Computed values

1. Ba3La6Co2Cu (P-31m): GGA-PBEsol (remark: doubtful: the cell and its end members may not have kept one structure) energy of mixing from BaLa2Co and BaLa2Cu in the P-3m1 structure -26.02 meV/atom